Crystal & Space group & System & Functional & Remark & Result \\
\hline
amorphous SiO2 with 4.1 OH per nm² & - & band of the rock of CH3 bonded to Si (the 2nd highest in wavenumber of 3 such; one mode per cell) at the reacting site after the step O-H* + O-SiMe2(NMe2)* → (O)2SiMe2* + HNMe2 (earlier: SiMe2(NMe2)2 binds at O-H and loses NMe2 as HNMe2), 1.5 nm² cell & DFT (PBEsol) & not checked against measurements; one small patch, and a learned potential made the glass; the product may have lower forms & infrared intensity (per cell, field normal to the surface) 0.0 km/mol \\
WF$_{6}$ on the fully C–H terminated 4H-SiC(000-1) surface & - & coverage 1.02 per nm², intact & r2SCAN+rVV10 & the gap nearly closes, so it's sensitive to the cell and method & deformation energy of the surface 0.01 eV; deformation energy of the adsorbate 0.04 eV; interaction energy of the deformed adsorbate and surface -0.46 eV; nonlocal dispersion term of the adsorption energy -0.21 eV \\
polar Pca2₁ phase of Hf$_{0.5}$Zr$_{0.5}$O$_{2}$ doped with N on 3.12% of anion sites and compensated by vacancies on 1.56% of O sites & - & (111) film at 0% biaxial strain, one quasi-random Hf16Zr16O61N2 cell, single domain, axis 1 the long one and 3 along the polarization as counted from fluorite & DFT-LDA & not checked against measurements & elastic constant C44 86 GPa; elastic constant C55 91 GPa; elastic constant C66 125 GPa \\
amorphous HfO2 on amorphous InGa3Zn2O8 & - & O atom (bonded to 2 Ga at 1.89 to 1.96 Å, 1 In at 2.14 Å and 1 Zn at 2.22 Å; 3.6 Å from the defect's centre; 2.6 Å into the amorphous InGa3Zn2O8 from the interface) at an O vacancy with 2 N in place of 2 O beside it (charge +6; 0.5 Å into the amorphous InGa3Zn2O8 from the interface) in a stack & HSE06 ΔSCF & atoms' shifts narrowly missed their lab check; one small model of the interface; includes a wider rearrangement of the stack; an unsure alignment; atoms move off their sites; the defect has rebonded away from its first site & core-level O 1s binding-energy shift (relative to the same atom without the defect) 1.82 eV \\
amorphous ternary oxide containing gallium and zinc in a mole ratio of 1 to 1 & - & Ga atom (bonded to 4 O; 3.87 Å from the defect) at an O vacancy holding one H (charge +1; as H on metal; the missing O was bonded to 1 Ga and 2 Zn; nearest metals Zn at 1.6 Å, Zn at 1.9 Å, Ga at 2.8 Å, Ga at 3.2 Å and Ga at 3.4 Å) & r2SCAN meta-GGA & not checked against measurements; a learned potential made the glass; includes a lasting rearrangement of the glass; without the cell's charged background, about 0.2 eV higher per unit of positive charge; with the core hole its sign may differ & initial-state Ga 1s binding-energy shift (relative to its element's mean in the defect-free film) -0.07 eV; initial-state Ga 1s binding-energy shift (relative to the same atom without the defect) -0.09 eV \\
wurtzite AlN & - & Ti-Li pair ($\mathrm{Ti_{Al}}$–$\mathrm{Li_{Al}}$), charge +1, spin 1, about C1 symmetry, nucleus: Al with 4 N at 1.87 to 1.89 Å, 4.61 Å from the atom with the most spin & r2SCAN on HSE06 geometries & the ground state is unsure; the isotropic part lacks core polarization & isotropic ²⁷Al hyperfine coupling a -13.0 MHz; axial ²⁷Al hyperfine coupling b (A∥ = a + 2b) 0.52 MHz \\
IrO$_{2}$ & P4$_{2}$/mnm & rutile-type structure, in tension along [110], other stresses relaxed & DFT (PBEsol) & the same calculation in r2SCAN missed its lab check; in r2SCAN an instability sets in before the peak & ideal tensile strength (first peak of the true stress) 36.6 GPa \\
adsorbate-free GaN(10-10) with one Si incorporated in the top layer at the closest like site not bonded to the reaction center & - & reaction NH3(g) → NH2* + H* (dissociative adsorption; NH2 goes to the Ga atom and H to the N atom) at two bonded surface atoms (bare Ga and bare N), 1.32 nm² cell & transition-state theory on RPBE//r2SCAN+rVV10 & r2SCAN+rVV10 missed its lab check on barriers; the adsorbed state is at another site & log10 of the rate constant of crossing the barrier in s⁻¹ (from the adsorbed state, 700 °C) 8.5; log10 of the rate constant of crossing the barrier in s⁻¹ (from the adsorbed state, 900 °C) 9.3; log10 of the rate constant of crossing the barrier in s⁻¹ (from the adsorbed state, 1100 °C) 10.0 \\
Al$_{2}$O$_{3}$/GaN(0001) stack & - & Ga vacancy (charge -1; spin moment 2 μB; 6.1 Å into the GaN from the interface at the Ga face (0001) of GaN; nearest its centre are N at 2.0 Å, N at 2.1 Å and N at 2.2 Å) in a stack & PBEsol on HSE06 geometries & atoms' shifts narrowly missed their lab check; one small model of the interface; the glass has partly ordered & initial-state Ga 2p binding-energy shift caused by the defect (one atom 3.1 Å from the defect's centre, the 2nd highest in value of 3 sorts there) -0.53 eV; initial-state Ga 2p binding-energy shift caused by the defect (one atom 3.1 Å from the defect's centre, the highest in value of 3 sorts there) -0.36 eV; initial-state Ga 2p binding-energy shift caused by the defect (one atom 3.2 Å from the defect's centre, the 3rd highest in value of 3 sorts there) -0.62 eV; initial-state Ga 2p binding-energy shift caused by the defect (one atom 3.2 Å from the defect's centre, the 2nd highest in value of 3 sorts there) -0.56 eV; initial-state Ga 2p binding-energy shift caused by the defect (mean over 5 atoms 3.2 Å from the defect's centre, the highest in value of 3 sorts there) -0.41 eV; initial-state N 1s binding-energy shift caused by the defect (one atom 3.2 Å from the defect's centre) -0.26 eV \\
the aqueous cleavage of the In-O bond of In(OH)F(H2O)-OIn(OH)2(H2O) (a cluster model of In2O3) by HF with H3O⁺ & - & 3 further explicit waters, etchant at 1 mol/L, its parts already together, a path on which the metal first binds the new group & LC-ωPBE-D3(BJ)/SMD//B3LYP-D4 & this method missed its lab check; includes the metal's uptake of water; the metal may hold too few waters; forms with a further bridge, which can be much lower, were left out & Gibbs energy of the reactant complex relative to the separated reactants (25 °C) -130.0 kJ/mol; Gibbs energy of the first transition state relative to the separated reactants (In-F forms, 25 °C) -102.7 kJ/mol; Gibbs energy of the intermediate relative to the separated reactants (with the bond whole and a new group other than water on the metal, 25 °C) -142.7 kJ/mol; Gibbs energy of the product complex relative to the separated reactants (25 °C) -109.6 kJ/mol \\
bare rutile SnO2(110) & - & ordered monolayer of the thiol C12H23F3S (R-SH → RS* + H*, R = 12,12,12-trifluorododecyl, H* on a surface anion), 3.11 molecules per nm², 2 per cell & r2SCAN+rVV10 on rev-vdW-DF2 geometries & this kind of calculation missed its lab check; sensitive to the slab's thickness; such changes were mostly too negative & change in work function on coating (the step in the vacuum level, with no band bending) -0.31 eV \\
amorphous ternary oxide containing indium and zinc in a mole ratio of 1 to 2 & - & Zn atom (bonded to 4 O; to 3 O without the defect; 3.96 Å from the defect) at an O vacancy (charge 0; the missing O was bonded to 1 In and 3 Zn; nearest metals Zn at 1.7 Å, In at 2.4 Å, Zn at 2.4 Å, Zn at 2.7 Å and Zn at 3.0 Å) & r2SCAN meta-GGA & such values missed their lab check; a learned potential made the glass & quadrupole coupling C_Q of ⁶⁷Zn 19.3 MHz; field-gradient asymmetry η 0.57 \\
amorphous ternary oxide containing gallium and zinc in a mole ratio of 5 to 1 & - & O atom (bonded to 2 Ga and 1 Zn; 3.61 Å from the defect) at interstitial H (charge -1; as a hydroxyl; nearest metals Ga at 2.4 Å, Ga at 2.5 Å, Ga at 2.9 Å, Ga at 3.0 Å and Ga at 3.2 Å) & r2SCAN meta-GGA & such values missed their lab check; a learned potential made the glass; metals trap two of the electrons; includes a lasting rearrangement of the glass & quadrupole coupling C_Q of ¹⁷O 4.58 MHz; field-gradient asymmetry η 0.71 \\
vacant O site near the interface of (001)-oriented monoclinic HfO$_{2}$ on amorphous SiO$_{2}$ & - & 2.5 Å into the monoclinic HfO2 from interface 1 & TASK & one site in one model; shallow levels aren't counted & stable charge with the Fermi level at the VBM of monoclinic HfO2 2 e; stable charge with the Fermi level at the CBM of monoclinic HfO2 -2 e \\
substitutional P at the Si dangling-bond site (three C neighbours) near the interface between Al$_{2}$O$_{3}$ and 4H-SiC(0001) & - & 0.9 Å into the 4H-SiC from interface 1, the Si face, (0001), of 4H-SiC against Al2O3 & TASK & one site in one model; the same calculation in HSE06 missed its lab check & transition level above valence band of 4H-SiC (+1/0) 0.30 eV \\
Ge (Fd-3m) doped with 1.56 at.% substitutional Zn (6.8×10²⁰ cm⁻³) & - & periodic array of neutral dopants, at the undoped r2SCAN lattice, no spin-orbit coupling, conduction band edge taken at L & HSE06 on r2SCAN geometries & not checked against measurements & dopant scattering potential for holes (rms matrix element times cell volume, between states 0.55 Å⁻¹ apart and 0.38 eV from the band edge) 130 eV Å³ \\
aqueous Si–N hydrolysis of the Si(NH$_{2}$)$_{3}$-NH$_{2}$ cluster model of SiN_x with water as the attacking species & - & 6 further explicit waters, in pure water, associative path & LC-ωPBE-D3(BJ)/SMD//B3LYP-D4 & this method missed its lab check; the change with temperature is unreliable; ωB97M-V's Si-N barriers are far below those from measured etch rates & log10 of the Eyring rate per bond in s⁻¹ (80 °C, in pure water) 2.1; log10 of the Eyring rate per bond in s⁻¹ (160 °C, in pure water) 2.5 \\
the aqueous reaction HF + SiF3(CH2CH2SiH3) → SiH3(CH2CH3) + SiF4 & - & undissociated molecules at 1 mol/L in pure water, no explicit solvent & ωB97M-V/C-PCM//B3LYP-D4 & checked against only a few measurements & Gibbs energy of reaction at 25 °C -109.4 kJ/mol \\
amorphous In-Ga-Zn-O (In:Ga:Zn = 2:1:3) & - & Zn atom (bonded to 4 O; to 5 O without the defect; 2.74 Å from the defect) at interstitial H (charge -1; as a hydroxyl; nearest metals Ga at 2.3 Å, In at 2.7 Å, Zn at 2.7 Å, In at 2.9 Å and In at 3.0 Å) & LAK on r2SCAN geometries & such values missed their lab check; a learned potential made the glass; the structure isn't a minimum in HSE06; it may ionize in a larger cell; metals trap two of the electrons, and in HSE06 such forms are almost never as stable as charge +1 & quadrupole coupling C_Q of ⁶⁷Zn -8.3 MHz \\
rock-salt MgO & - & Ti-Ga pair ($\mathrm{Ti_{Mg}}$–$\mathrm{Ga_{Mg}}$), charge -1, spin 1, about C2v symmetry, nucleus: Ga with 6 O at 2.18 to 2.43 Å, part of the defect, 2.74 Å from the atom with the most spin & DD-PBE0 on HSE06 geometries & - & quadrupole coupling eQVzz/h of ⁶⁹Ga -16.8 MHz; net spin on the atom (in its Voronoi cell) -0.005 electrons \\
gaseous CrCpF & - & name: (cyclopentadienyl)fluorochromium & B2GP-PLYP-D3(BJ)//ωB97X-D3(BJ) & not checked against measurements; spin-contaminated & vertical ionization energy 7.30 eV \\
amorphous In-Ga oxide (In:Ga = 3:1) & - & Ga atom (bonded to 4 O; 3.74 Å from the defect) at an O vacancy holding one H (charge +1; as H on metal; the missing O was bonded to 3 In and 1 Ga; nearest metals In at 2.1 Å, In at 2.1 Å, Ga at 2.4 Å, In at 2.6 Å and In at 3.6 Å) & r2SCAN meta-GGA & such values missed their lab check; a learned potential made the glass & quadrupole coupling C_Q of ⁷¹Ga 17.2 MHz; field-gradient asymmetry η 0.13 \\
aqueous conversion of [SnCl2(H2O)] (trigonal pyramidal, singlet) to [SnCl2(H2O)2] (seesaw, singlet) & - & balanced by liquid water & ωB97M-V/SMD//B3LYP-D4 with 12 explicit outer waters and a learned potential's vibrations & not checked against measurements; unsure by about 10 kJ/mol & standard Gibbs energy change at 25 °C 15.0 kJ/mol \\
otherwise H-covered diamond(110) & - & reaction SiH3* → SiH2* + H* (decomposition of an adsorbed fragment; the group's H moves to a surface C atom that is bonded to its site) at two bonded surface atoms (C-SiH3 and bare C), 1.07 nm² cell & HSE06-D3(BJ)//r2SCAN+rVV10 & r2SCAN+rVV10 missed its lab check on barriers; the reference surface relaxed to a lower form & activation barrier 1.00 eV; reverse barrier 1.22 eV \\
amorphous ternary oxide containing gallium and zinc in a mole ratio of 1 to 5 & - & O atom (bonded to 1 Ga and 3 Zn; 3.20 Å from the defect) at interstitial H (charge -1; as a hydroxyl; nearest metals Zn at 2.5 Å, Zn at 2.6 Å, Zn at 2.7 Å, Zn at 2.8 Å and Zn at 2.9 Å) & LAK on r2SCAN geometries & such values missed their lab check; a learned potential made the glass; metals trap two of the electrons, and in HSE06 such forms are almost never as stable as charge +1; includes a lasting rearrangement of the glass & quadrupole coupling C_Q of ¹⁷O -3.21 MHz \\
MgZn7Se8 & F-43m & N on Se's site, an ordered alloy, on the 16e site with 3 Zn + 1 Mg neighbours at a mean 2.47 Å & DD-RSH-CAM & a charge may not be stable; a lower state may be missing; this method missed its lab check & transition level above valence band (+2/+1) 0.10 eV; transition level below conduction band (+2/+1) 3.10 eV \\
hydroxylated monoclinic ZrO$_{2}$ (-111) facet with 4.5 μ-OH groups per nm² & - & surface O atom (bonded to 2 Zr; accepting an H bond from N; 0.4 Å below the adsorbate-free surface's top heavy atom) beside reacted Hf(NEt2)4 (turned into C16H41HfN4 (with H from the slab, on O)), coverage 0.56 per nm² & r2SCAN ΔSCF on r2SCAN+rVV10 geometries & its lab check passed, but had no case like this; other products may be lower & core-level O 1s binding energy (from the vacuum level of the adsorbate-free surface, calibrated to one measured line) 533.59 eV; core-level O 1s binding-energy shift (relative to the substrate's own line) -1.07 eV; initial-state part of the O 1s shift (relative to the substrate's own line) -0.93 eV; final-state (screening) part of the O 1s shift (relative to the substrate's own line) -0.14 eV \\
Co(0001) (clean surface) & - & ordered monolayer of the phosphonic acid C18H39O3P (R-PO(OH)2 → RPO3H* + ½ H2, R = octadecyl), 4.76 molecules per nm², 1 per cell & r2SCAN+rVV10 on rev-vdW-DF2 geometries & not checked against measurements & reaction energy per molecule (from the uncoated surface and the gas, negative if favourable) -3.27 eV; work function of the uncoated surface 5.12 eV \\
gaseous InEt3 & - & name: triethylindium & binary-encounter-Bethe (BEB) theory on G0W0 levels//ωB97X-D3(BJ) & not checked against measurements & total electron-impact ionization cross section at 10 eV 0.519 Å²; total electron-impact ionization cross section at 12 eV 1.26 Å²; total electron-impact ionization cross section at 15 eV 3.85 Å²; total electron-impact ionization cross section at 20 eV 9.23 Å²; total electron-impact ionization cross section at 30 eV 16.8 Å²; total electron-impact ionization cross section at 50 eV 22.7 Å² \\
amorphous In-Ga-Zn-O (In:Ga:Zn = 1:4:1) & - & Ga atom (neighbours O at 1.84, 1.94, 2.00 and 2.06 Å; H at 1.57 Å; nearest metal Ga at 2.92 Å; 1.57 Å from the defect) at an O vacancy with one H 2.3 Å away (charge 0; as H on metal; the missing O was bonded to 1 In and 2 Ga; the metals nearest to the vacant site are Ga at 1.7 Å, Ga at 2.0 Å, In at 2.2 Å, Zn at 3.1 Å and Ga at 3.2 Å) & HSE06 on r2SCAN geometries & not checked against measurements; a learned potential made the glass; this method's Ga and In couplings were 30 to 70% too small in two measured radicals; the isotropic part lacks core polarization; this form is never the stable one in HSE06 & isotropic ⁶⁹Ga hyperfine coupling -89.0 MHz; principal ⁶⁹Ga hyperfine value (smallest in size) -73.0 MHz; principal ⁶⁹Ga hyperfine value (middle in size) -96.0 MHz; principal ⁶⁹Ga hyperfine value (largest in size) -99.0 MHz \\
the reaction CH3NH2* → CH3* + NH2* on Al-terminated Ni2Al3(10-11) & - & - & r2SCAN+rVV10//rev-vdW-DF2 & the same calculation in rev-vdW-DF2 missed its lab check & activation barrier from the adsorbed reactant 1.65 eV; energy of the transition state relative to the gas-phase reactant 0.24 eV \\
ZrHfO$_{4}$ & Pc & vacancy-Ta pair ($\mathrm{V_{O}}$–$\mathrm{Ta_{Hf}}$), polar orthorhombic phase, Hf and Zr in alternate (001) planes, charge -2, spin 1/2, on the O site with 1 Hf and 2 Zr at a mean 2.11 Å, about C1 symmetry, nucleus: O with 2 Zr at 2.03 to 2.16 Å and 1 Hf at 2.09 Å, 3.61 Å from the atom with the most spin & DD-PBE0 on HSE06 geometries & the sign means little, as η is near 1 & quadrupole coupling eQVzz/h of ¹⁷O 1.12 MHz \\